Relaxed structures from a DFT study of InAlP2 (P-4m2) with Cd on 6.25% of the In sites (6.8×10²⁰ cm⁻³); ordered alloy, periodic array of neutral dopants, at the undoped r2SCAN lattice

They can include metastable forms, forms that only their symmetry keeps from distorting, and reference structures, such as a clean host or a free molecule. Many lattices were held, and may come from another functional.

A doped cell (16 Al, 1 Cd, 15 In and 32 P atoms), relaxed in r2SCAN on the undoped crystal's lattice:
64
Lattice="0 0 -11.3876 8.0328 8.0328 5.6938 8.0328 -8.0328 -5.6938" pbc="T T T"
P 8.033 -6.034 -15.506
Al 6.04 -6.019 -14.229
Al 10.026 -6.019 -14.229
P 6.016 -4.009 -12.931
P 10.05 -4.009 -12.931
In 4.003 -4.003 -11.388
In 8.033 -4.018 -11.391
In 8.033 0 -11.384
P 8.033 -6.023 -9.839
P 4.009 -2 -9.829
P 8.033 -2.01 -9.833
P 12.057 -2 -9.829
P 4.009 2 -9.829
P 8.033 2.01 -9.833
P 12.057 2 -9.829
Al 6.021 -2.012 -8.541
Al 10.045 -2.012 -8.541
Al 6.021 2.012 -8.541
Al 10.045 2.012 -8.541
P 6.032 -4.024 -7.252
P 10.033 -4.024 -7.252
P 6.032 4.024 -7.252
P 10.033 4.024 -7.252
P 2.01 0 -7.243
P 6.023 0 -7.248
P 10.043 0 -7.248
P 14.056 0 -7.243
In 8.033 -4.051 -5.683
In 4.03 -4.03 -5.694
In 0 0 -5.694
In 4.015 0 -5.69
In 8.033 0 -5.698
In 12.05 0 -5.69
In 4.03 4.03 -5.694
In 8.033 4.051 -5.683
P 4.024 -2.017 -4.15
P 12.042 -2.017 -4.15
P 4.024 2.017 -4.15
P 12.042 2.017 -4.15
P 8.033 -2.011 -4.144
P 8.033 2.011 -4.144
P 8.033 6.034 -4.118
Al 2.014 -1.993 -2.852
Al 14.052 -1.993 -2.852
Al 2.014 1.993 -2.852
Al 14.052 1.993 -2.852
Al 6.024 -2.009 -2.847
Al 10.042 -2.009 -2.847
Al 6.024 2.009 -2.847
Al 10.042 2.009 -2.847
Al 6.04 6.019 -2.842
Al 10.026 6.019 -2.842
P 1.999 0 -1.576
P 14.066 0 -1.576
P 6.022 0 -1.55
P 10.044 0 -1.55
P 6.016 4.009 -1.544
P 10.05 4.009 -1.544
Cd 0 0 0
In 3.982 0 -0.011
In 12.084 0 -0.011
In 4.003 4.003 0
In 8.033 4.018 -0.004
P 8.033 6.023 1.549
